A defect pair of Mg substituting for Hf and an O-site vacancy in m-HfO2 (charge -1, spin 1/2, on the O site with 3 Hf at a mean 2.08 Å, about C1 symmetry, nucleus: Hf with 6 O at 2.03 to 2.23 Å, with the most spin) was studied in r²SCAN on HSE06 geometries (remark: hardly checked against measurements for such a metal; the orbital term is left out, and may be large; the isotropic part lacks core polarization), where its isotropic component of the ¹⁷⁷Hf hyperfine tensor equals 230 MHz and its axial part (A∥ − A_iso)/2 of the ¹⁷⁷Hf hyperfine tensor equals 14.0 MHz.